Computed values

[LAK on r2SCAN geometries] low-density a-InGaZnO4 (ρ = 5.53 g/cm³), O atom (of a hydroxyl; neighbours Zn at 2.09 Å (which has 4 O), In at 2.11 Å (5 O), In at 2.27 Å (5 O); H at 0.970 Å; 0.97 Å from the defect) at an O vacancy holding two H (charge +2; as one H on metal and a hydroxyl; the missing O was bonded to 1 In, 1 Ga and 1 Zn; nearest metals Zn at 1.9 Å, In at 2.1 Å, Ga at 2.7 Å, Zn at 3.4 Å and Zn at 3.4 Å) (remark: such values missed their lab check; a learned potential made the glass): C_Q(¹⁷O) = -7.04 MHz, EFG asymmetry parameter η = 0.46
[LAK on r2SCAN geometries] amorphous gallium zinc oxide with an atomic Ga:Zn ratio of 1:5, O atom (bonded to 2 Ga and 1 Zn; 2.53 Å from the defect) at an O vacancy (charge +2; the missing O was bonded to 1 Ga and 3 Zn; nearest metals Zn at 2.3 Å, Zn at 2.4 Å, Ga at 2.7 Å, Zn at 2.7 Å and Zn at 3.2 Å) (remark: such values missed their lab check; a learned potential made the glass): C_Q(¹⁷O) = 3.84 MHz
[r²SCAN] amorphous In-Ga-Zn oxide (In:Ga:Zn = 10:1:1), O atom (bonded to 3 In and 1 Ga; 2.67 Å from the defect) at interstitial H (charge +1; as a hydroxyl; nearest metals In at 2.5 Å, In at 2.7 Å, Ga at 2.7 Å, In at 2.8 Å and In at 2.9 Å) (remark: such values missed their lab check; a learned potential made the glass; includes a lasting rearrangement of the glass): C_Q(¹⁷O) = -2.02 MHz, EFG asymmetry parameter η = 0.79
[HSE06 on r2SCAN geometries] amorphous phase of In-Ga-Zn-O with 1:2:1 cation stoichiometry, O atom (bonded to 3 Ga; 3.52 Å from the defect) at an O vacancy (charge 0; the missing O was bonded to 1 In, 2 Ga and 1 Zn; nearest metals Ga at 1.6 Å, In at 1.7 Å, Ga at 2.1 Å, Zn at 2.5 Å and Zn at 3.6 Å) (remark: such values missed their lab check; a learned potential made the glass): C_Q(¹⁷O) = 5.76 MHz
[r²SCAN] amorphous In-Ga-Zn oxide (In:Ga:Zn = 1:3:2), O atom (bonded to 3 Ga; 2.92 Å from the defect) at an O vacancy holding one H (charge +1; as H on metal; the missing O was bonded to 1 In and 2 Ga; nearest metals Ga at 1.8 Å, In at 2.1 Å, Ga at 2.8 Å, Ga at 3.2 Å and Ga at 3.2 Å) (remark: such values missed their lab check; a learned potential made the glass): C_Q(¹⁷O) = 5.11 MHz, EFG asymmetry parameter η = 0.30
[r²SCAN] amorphous In-Ga-Zn oxide (In:Ga:Zn = 1:3:6), O atom (bonded to 1 Ga and 2 Zn; 2.64 Å from the defect) at interstitial H (charge +1; as a hydroxyl; nearest metals Ga at 2.4 Å, Zn at 2.6 Å, Zn at 2.7 Å, Zn at 2.8 Å and Ga at 3.2 Å) (remark: such values missed their lab check; a learned potential made the glass): C_Q(¹⁷O) = 4.05 MHz, EFG asymmetry parameter η = 0.40
[r²SCAN] amorphous Ga2O3, O atom (bonded to 3 Ga; 2.78 Å from the defect) at interstitial H (charge -1; as a hydroxyl; nearest metals Ga at 2.5 Å, Ga at 2.5 Å, Ga at 2.8 Å, Ga at 3.0 Å and Ga at 3.0 Å) (remark: such values missed their lab check; a learned potential made the glass; metals trap two of the electrons, and in HSE06 such forms are almost never as stable as charge +1; includes a lasting rearrangement of the glass): C_Q(¹⁷O) = 5.44 MHz, EFG asymmetry parameter η = 0.64
[LAK on r2SCAN geometries] amorphous indium zinc oxide with an atomic In:Zn ratio of 1:3, O atom (bonded to 3 Zn; 3.41 Å from the defect) at an O vacancy (charge 0; the missing O was bonded to 1 In and 3 Zn; nearest metals Zn at 1.7 Å, In at 1.9 Å, Zn at 1.9 Å, Zn at 2.2 Å and Zn at 3.0 Å) (remark: such values missed their lab check; a learned potential made the glass; it may ionize in a larger cell): C_Q(¹⁷O) = 4.00 MHz
[HSE06 on r2SCAN geometries] amorphous In-Ga-Zn oxide (In:Ga:Zn = 1:1:2), O atom (bonded to 1 Ga and 3 Zn at 1.87 to 2.09 Å), defect-free, quenched sample 5 (remark: such values missed their lab check; a learned potential made the glass): C_Q(¹⁷O) = 2.69 MHz
[HSE06 on r2SCAN geometries] amorphous In-Ga-Zn oxide (In:Ga:Zn = 2:1:2), O atom (bonded to 2 Ga and 2 Zn; 2.64 Å from the defect) at an O vacancy holding one H (charge +1; as H on metal; the missing O was bonded to 1 In and 2 Ga; nearest metals Ga at 2.1 Å, Ga at 2.4 Å, In at 2.7 Å, Zn at 3.2 Å and Zn at 3.2 Å) (remark: such values missed their lab check; a learned potential made the glass): C_Q(¹⁷O) = 2.87 MHz
[r²SCAN] amorphous phase of In-Ga-Zn-O with 3:1:1 cation stoichiometry, O atom (bonded to 1 In, 1 Ga and 2 Zn; 2.99 Å from the defect) at an O vacancy holding one H (charge -1; as H on metal; the missing O was bonded to 2 In and 1 Zn; nearest metals In at 1.6 Å, In at 2.1 Å, In at 2.2 Å, Zn at 2.6 Å and Zn at 3.1 Å) (remark: such values missed their lab check; a learned potential made the glass; it may ionize in a larger cell; metals trap two of the electrons, and in HSE06 such forms are almost never as stable as charge +1): C_Q(¹⁷O) = 1.62 MHz, EFG asymmetry parameter η = 0.38
[LAK on r2SCAN geometries] amorphous gallium zinc oxide with an atomic Ga:Zn ratio of 2:1, O atom (bonded to 3 Ga at 1.85 to 1.89 Å), defect-free, quenched sample 2 (remark: such values missed their lab check; a learned potential made the glass): C_Q(¹⁷O) = 5.88 MHz
[HSE06 on r2SCAN geometries] amorphous phase of In-Ga-Zn-O with 3:1:2 cation stoichiometry, O atom (bonded to 2 In and 1 Ga at 1.82 to 2.08 Å), defect-free, quenched sample 2 (remark: such values missed their lab check; a learned potential made the glass): C_Q(¹⁷O) = 5.99 MHz
[LAK on r2SCAN geometries] amorphous In2O3, O atom (bonded to 3 In; to 4 In without the defect; 1.50 Å from the defect) at an O vacancy (charge +2; the missing O was bonded to 3 In; nearest metals In at 2.1 Å, In at 2.1 Å, In at 2.3 Å, In at 3.5 Å and In at 3.6 Å) (remark: such values missed their lab check; a learned potential made the glass; includes a lasting rearrangement of the glass): C_Q(¹⁷O) = 4.34 MHz
[r²SCAN] amorphous indium gallium oxide with an atomic In:Ga ratio of 1:1, O atom (bonded to 3 In and 1 Ga; 2.93 Å from the defect) at interstitial H (charge +1; as a hydroxyl; nearest metals Ga at 2.5 Å, Ga at 2.6 Å, In at 2.7 Å, In at 3.0 Å and In at 3.0 Å) (remark: such values missed their lab check; a learned potential made the glass): C_Q(¹⁷O) = 3.09 MHz, EFG asymmetry parameter η = 0.84
[r²SCAN] amorphous In-Ga-Zn oxide (In:Ga:Zn = 5:1:6), O atom (bonded to 1 In, 1 Ga and 2 Zn at 1.92 to 2.15 Å), defect-free, quenched sample 2 (remark: such values missed their lab check; a learned potential made the glass): C_Q(¹⁷O) = -2.00 MHz, EFG asymmetry parameter η = 0.56
[LAK on r2SCAN geometries] amorphous In-Ga-Zn oxide (In:Ga:Zn = 1:1:4), O atom (bonded to 1 Ga and 2 Zn; to 1 In, 1 Ga and 2 Zn without the defect; 2.67 Å from the defect) at an O vacancy holding one H (charge +1; as H on metal; the missing O was bonded to 1 In, 1 Ga and 1 Zn; nearest metals In at 1.8 Å, Zn at 2.5 Å, Ga at 2.6 Å, In at 3.2 Å and Zn at 3.4 Å) (remark: such values missed their lab check; a learned potential made the glass): C_Q(¹⁷O) = 4.77 MHz
[HSE06 on r2SCAN geometries] amorphous indium zinc oxide with an atomic In:Zn ratio of 1:1, O atom (bonded to 3 In and 1 Zn; 3.30 Å from the defect) at an O vacancy (charge 0; the missing O was bonded to 2 In and 2 Zn; nearest metals Zn at 1.6 Å, In at 2.0 Å, Zn at 2.1 Å, In at 2.3 Å and Zn at 3.4 Å) (remark: such values missed their lab check; a learned potential made the glass; it may ionize in a larger cell): C_Q(¹⁷O) = -2.07 MHz
[LAK on r2SCAN geometries] amorphous phase of In-Ga-Zn-O with 2:2:1 cation stoichiometry, O atom (bonded to 2 In and 1 Ga; 1.88 Å from the defect) at interstitial H (charge -1; as a hydroxyl; nearest metals Zn at 2.5 Å, In at 2.7 Å, In at 2.8 Å, Ga at 2.9 Å and Zn at 2.9 Å) (remark: such values missed their lab check; a learned potential made the glass; it may ionize in a larger cell; metals trap two of the electrons, and in HSE06 such forms are almost never as stable as charge +1; includes a lasting rearrangement of the glass; the sign means little, as η is near 1): C_Q(¹⁷O) = -3.88 MHz
[HSE06 on r2SCAN geometries] amorphous phase of In-Ga-Zn-O with 2:1:1 cation stoichiometry, O atom (bonded to 3 In; to 4 In without the defect; 1.56 Å from the defect) at interstitial H (charge +1; as a hydroxyl; nearest metals Ga at 2.5 Å, In at 2.6 Å, In at 2.6 Å, Zn at 2.8 Å and In at 2.9 Å) (remark: such values missed their lab check; a learned potential made the glass): C_Q(¹⁷O) = 3.23 MHz
[r²SCAN] amorphous In-Ga-Zn oxide (In:Ga:Zn = 4:1:1), O atom (bonded to 4 In; 2.80 Å from the defect) at an O vacancy holding two H (charge +2; as one H on metal and a hydroxyl; the missing O was bonded to 4 In; nearest metals In at 2.1 Å, In at 2.2 Å, In at 2.3 Å, In at 2.7 Å and In at 3.6 Å) (remark: such values missed their lab check; a learned potential made the glass; includes a lasting rearrangement of the glass; the sign means little, as η is near 1): C_Q(¹⁷O) = 3.93 MHz, EFG asymmetry parameter η = 0.92
[r²SCAN] amorphous phase of In-Ga-Zn-O with 4:2:3 cation stoichiometry, O atom (bonded to 2 In and 1 Zn; 2.82 Å from the defect) at an O vacancy holding one H (charge +1; as H on metal; the missing O was bonded to 2 In and 2 Zn; nearest metals Zn at 1.8 Å, Zn at 1.9 Å, In at 2.0 Å, In at 2.6 Å and In at 3.7 Å) (remark: such values missed their lab check; a learned potential made the glass; the sign means little, as η is near 1): C_Q(¹⁷O) = 5.62 MHz, EFG asymmetry parameter η = 0.96
[LAK on r2SCAN geometries] amorphous gallium zinc oxide with an atomic Ga:Zn ratio of 5:1, O atom (bonded to 3 Ga; 3.67 Å from the defect) at an O vacancy holding one H (charge +1; as H on metal; the missing O was bonded to 3 Ga; nearest metals Ga at 2.0 Å, Ga at 2.4 Å, Ga at 2.5 Å, Ga at 3.1 Å and Zn at 3.5 Å) (remark: such values missed their lab check; a learned potential made the glass): C_Q(¹⁷O) = 4.75 MHz